First-principles data

HSE06-D3(BJ)//r²SCAN+rVV10 gives the etch reaction MgF2(s) + CO(g) → MgF2(CO)(g) of MgF2 bulk phase [P42/mnm] (remark: only r2SCAN+rVV10 has a lab check's verdict) an overall reaction energy per atom removed of 3.78 eV. ωB97M-V//r²SCAN+rVV10 gives the reaction Al* + 3 F* + Sn(acac)2(g) → Al vacancy + AlF2(acac)(g) + SnF(acac)(g) at a top Al atom (originally bonded to 5 F) on AlF3 (amorphous) (1.39 nm² cell) (remark: r2SCAN+rVV10 missed its lab check on which materials etch; one site of one small amorphous model) an overall reaction energy per atom removed of 2.84 eV. r²SCAN+rVV10 predicts that the etch reaction 1/2 Y2O3(s) + 3 Hhfac(g) → Y(hfac)3(g) + 1.5 H2O(g) of Y2O3 bulk phase [Ia-3] has an overall reaction energy per atom removed of -0.70 eV. r²SCAN+rVV10 gives the etch reaction ZrF4(s) + 2 HI(g) → ZrF2I2(g) + 2 HF(g) of ZrF4 bulk phase [C2/c] an overall reaction energy per atom removed of 3.19 eV. rev-vdW-DF2//r²SCAN+rVV10 gives the etch reaction YF3(s) + 3 CH4(g) → Y(CH3)3(g) + 3 HF(g) of YF3 bulk phase [Pnma] (remark: only r2SCAN+rVV10 has a lab check's verdict) an overall reaction energy per atom removed of 12.24 eV. r²SCAN+rVV10 gives the reaction Zn* + 2 F* + Hhfac(g) → ZnF(hfac)(g) + HF(g) at the added Zn atom (originally bonded to 5 F) on (110) ZnF2 with one additional ZnF2 unit (1.65 nm² cell) (remark: this method missed its lab check on which materials etch) an overall reaction energy per atom removed of 2.04 eV. HSE06-D3(BJ)//r²SCAN+rVV10 gives the reaction Hf* + 4 F* + pyridine(g) → Hf vacancy + HfF4(py)(g) (py = pyridine) at a top Hf atom (originally bonded to 5 F and 1 O) on am-HfO2 with 6.7 F per nm² of surface (1.19 nm² cell) (remark: not checked against measurements; one patch of a glass that a learned potential made; the surface is metastable, as it has a lower form) an overall reaction energy per atom removed of 2.86 eV. RPBE//r²SCAN+rVV10 gives the reaction Hf* + 4 F* + Si(CH3)3(OCH3)(g) → Hf vacancy + HfF3(OCH3)(g) + SiF(CH3)3(g) at a top Hf atom (originally bonded to 6 F) on HfF4 (amorphous) (1.39 nm² cell) (remark: r2SCAN+rVV10 missed its lab check on which materials etch; one site of one small amorphous model) an overall reaction energy per atom removed of 0.51 eV. ωB97M-V//r²SCAN+rVV10 predicts that the reaction Zn* + 2 Htfac(g) → Zn vacancy holding 2 H + Zn(tfac)2(g) (tfac = trifluoroacetylacetonate) at a top Zn atom (originally bonded to 3 O) on bare wz-ZnO(10-10) (1.34 nm² cell) (remark: r2SCAN+rVV10 missed its lab check on which materials etch) has an overall reaction energy per atom removed of -1.11 eV. rev-vdW-DF2//r²SCAN+rVV10 predicts that the reaction Ni* + 2 Cl* + iPrOH(g) → Ni vacancy + NiCl(OiPr)(g) + HCl(g) at a top Ni atom (originally bonded to 5 Cl) on NiCl2(10-14) surface (1.44 nm² cell) (remark: r2SCAN+rVV10 missed its lab check on which materials etch) has an overall reaction energy per atom removed of 3.15 eV. RPBE//r²SCAN+rVV10 gives the reaction La* + 3 Cl* + 2 pyridine(g) → La vacancy + LaCl3(py)2(g) (py = pyridine) at a top La atom (originally bonded to 8 Cl) on LaCl3(10-10) surface (1.96 nm² cell) (remark: not checked against measurements) an overall reaction energy per atom removed of 0.49 eV. ωB97M-V//r²SCAN+rVV10 predicts that the reaction Ga* + 3 F* + 2 CH4(g) → Ga vacancy + GaF(CH3)2(g) + 2 HF(g) at a top Ga atom (originally bonded to 5 F) on GaF3 (amorphous) (1.39 nm² cell) (remark: r2SCAN+rVV10 missed its lab check on which materials etch; one site of one small amorphous model) has an overall reaction energy per atom removed of 4.46 eV. ωB97M-V//r²SCAN+rVV10 gives the reaction Ni* + 2 CH3OH(g) → Ni vacancy holding 2 H + Ni(OCH3)2(g) at a top Ni atom (originally bonded to 5 O) on unpassivated NiO(100) surface (1.38 nm² cell) (remark: r2SCAN+rVV10 missed its lab check on which materials etch) an overall reaction energy per atom removed of 2.42 eV. rev-vdW-DF2//r²SCAN+rVV10 predicts that the reaction Sn* + 4 F* + 4 Hacac(g) → Sn vacancy + Sn(acac)4(g) + 4 HF(g) at a top Sn atom (originally bonded to 5 O and 1 F) on fluorinated rutile SnO2(110), with 9.3 F per nm² (1.29 nm² cell) (remark: r2SCAN+rVV10 missed its lab check on which materials etch; sensitive to the slab's thickness) has an overall reaction energy per atom removed of 5.28 eV. ωB97M-V//r²SCAN+rVV10 predicts that the reaction Co* + 2 Cl* + CH3OH(g) → Co vacancy + CoCl(OCH3)(g) + HCl(g) at a top Co atom (originally bonded to 5 Cl) on CoCl2(10-14) surface (1.49 nm² cell) (remark: r2SCAN+rVV10 missed its lab check on which materials etch) has an overall reaction energy per atom removed of 3.86 eV. r²SCAN+rVV10 gives the reaction Zr* + 4 F* + Hacac(g) → Zr vacancy + ZrF3(acac)(g) + HF(g) at a top Zr atom (originally bonded to already come out onto the surface, 6.4 Å from its site, and has 6 F) on fluorinated monoclinic ZrO2(-111), with 18.0 F per nm² (in a rebuilt form of the surface, 1.33 nm² cell) (remark: this method missed its lab check on which materials etch; the surface has many rebuilt forms, and lower ones may exist; the surface is metastable, as it has a lower form) an overall reaction energy per atom removed of 2.30 eV. RPBE//r²SCAN+rVV10 predicts that the reaction Mg* + 2 Cl* + CH3OH(g) → Mg vacancy + MgCl(OCH3)(g) + HCl(g) at a top Mg atom (originally bonded to 5 Cl) on MgCl2(10-14) (1.56 nm² cell) (remark: r2SCAN+rVV10 missed its lab check on which materials etch) has an overall reaction energy per atom removed of 2.85 eV. HSE06-D3(BJ)//r²SCAN+rVV10 predicts that the reaction Zr* + 4 F* + Al(CH3)3(g) → Zr vacancy + ZrF3(CH3)(g) + AlF(CH3)2(g) at a top Zr atom (originally bonded to 6 F) on β-phase ZrF4(100) (1.54 nm² cell) (remark: r2SCAN+rVV10 missed its lab check on which materials etch) has an overall reaction energy per atom removed of 3.32 eV. RPBE//r²SCAN+rVV10 predicts that the reaction Hf* + 4 F* + 3 HCl(g) → Hf vacancy + HfFCl3(g) + 3 HF(g) at a top Hf atom (originally bonded to 6 F) on HfOF2 (amorphous) (1.39 nm² cell) (remark: r2SCAN+rVV10 missed its lab check on which materials etch; one site of one small amorphous model) has an overall reaction energy per atom removed of 1.42 eV. rev-vdW-DF2//r²SCAN+rVV10 gives the etch reaction Co(s) + 2 HCl(g) + PMe3(g) → CoCl2(PMe3)(g) + H2(g) of bulk cobalt [P63/mmc] (remark: only r2SCAN+rVV10 has a lab check's verdict; another spin state is close in energy) an overall reaction energy per atom removed of 0.03 eV. RPBE//r²SCAN+rVV10 predicts that the etch reaction CaF2(s) + 2 Hacac(g) → Ca(acac)2(g) + 2 HF(g) of bulk CaF2 [Fm-3m] (remark: only r2SCAN+rVV10 has a lab check's verdict) has an overall reaction energy per atom removed of 2.32 eV. RPBE//r²SCAN+rVV10 gives the reaction In* + 3 CH3OH(g) → In vacancy holding 3 H + In(OCH3)3(g) at a top In atom (originally bonded to 5 O) on pristine bixbyite In2O3(111) surface (1.78 nm² cell) (remark: r2SCAN+rVV10 missed its lab check on which materials etch) an overall reaction energy per atom removed of 1.31 eV. r²SCAN+rVV10 predicts that the reaction Al* + 3 F* + 2 Al(CH3)3(g) → Al vacancy + 3 AlF(CH3)2(g) at a top Al atom (originally bonded to 4 F and 2 O) on AlOF (amorphous) (in a rebuilt form of the surface, 1.39 nm² cell) (remark: this method missed its lab check on which materials etch; one site of one small amorphous model) has an overall reaction energy per atom removed of 5.05 eV. rev-vdW-DF2//r²SCAN+rVV10 predicts that the etch reaction MgO(s) + 2 HCl(g) + PMe3(g) → MgCl2(PMe3)(g) + H2O(g) of MgO bulk phase [Fm-3m] (remark: only r2SCAN+rVV10 has a lab check's verdict) has an overall reaction energy per atom removed of 0.24 eV. HSE06-D3(BJ)//r²SCAN+rVV10 predicts that the reaction Sc* + 3 F* + 2 HI(g) → Sc vacancy + ScFI2(g) + 2 HF(g) at a top Sc atom (originally bonded to 6 F) on ScF3(100) at its sixfold site (1.62 nm² cell) (remark: r2SCAN+rVV10 missed its lab check on which materials etch; includes a rearrangement of the surface; the vacancy's form may be peculiar to r2SCAN+rVV10) has an overall reaction energy per atom removed of 5.29 eV. r²SCAN+rVV10 predicts that the reaction Ga* + 3 F* + pyridine(g) → Ga vacancy + GaF3(py)(g) (py = pyridine) at a top Ga atom (originally bonded to 3 F and 2 O) on fluorinated β-Ga2O3(010), with 11.6 F per nm² (1.37 nm² cell) (remark: not checked against measurements; the surface is metastable, as it has a lower form) has an overall reaction energy per atom removed of 3.10 eV. HSE06-D3(BJ)//r²SCAN+rVV10 predicts that the reaction Al* + 3 F* + Si(CH3)3(OCH3)(g) → Al vacancy + AlF2(OCH3)(g) + SiF(CH3)3(g) at a top Al atom (originally bonded to 3 O and 3 F) on fluorinated α-Al2O3(0001), θ(F) = 15.3 nm⁻² (1.37 nm² cell) (remark: r2SCAN+rVV10 missed its lab check on which materials etch) has an overall reaction energy per atom removed of 4.55 eV. ωB97M-V//r²SCAN+rVV10 gives the reaction La* + 3 F* + CH4(g) → La vacancy + LaF2(CH3)(g) + HF(g) at a top La atom (originally bonded to 9 F) on LaF3(0001) surface (1.33 nm² cell) (remark: r2SCAN+rVV10 missed its lab check on which materials etch) an overall reaction energy per atom removed of 9.34 eV. RPBE//r²SCAN+rVV10 gives the reaction Cu* + H(Me2amd)(g) → Cu(Me2amd)(g) + 0.5 H2(g) (Me2amd = N,N'-dimethylacetamidinate) at the added Cu atom (originally bonded to 3 Cu) on Cu(111) with an adatom (1.37 nm² cell) (remark: not checked against measurements) an overall reaction energy per atom removed of 1.91 eV. r²SCAN+rVV10 gives the reaction Cd* + 2 F* + Hhfac(g) → Cd vacancy + CdF(hfac)(g) + HF(g) at a top Cd atom (originally bonded to 7 F) on CdF2(111) (1.50 nm² cell) (remark: this method missed its lab check on which materials etch) an overall reaction energy per atom removed of 4.33 eV. r²SCAN+rVV10 predicts that the etch reaction ZnCl2(s) + 2 CH3CN(g) → ZnCl2(CH3CN)2(g) of ZnCl2 bulk phase [Pna21] has an overall reaction energy per atom removed of 0.36 eV. HSE06-D3(BJ)//r²SCAN+rVV10 gives the etch reaction InF3(s) + 3 CH4(g) → In(CH3)3(g) + 3 HF(g) of InF3 bulk phase [R-3c] (remark: only r2SCAN+rVV10 has a lab check's verdict) an overall reaction energy per atom removed of 5.63 eV.